Simulation summary

DFT (r2SCAN) run on Mn3CuGa2 (P-3m1) finished: calculated bandgap energy = 0.00 eV
DFT (r2SCAN) run on VCuSi (Pmma) finished: calculated bandgap energy = 0.00 eV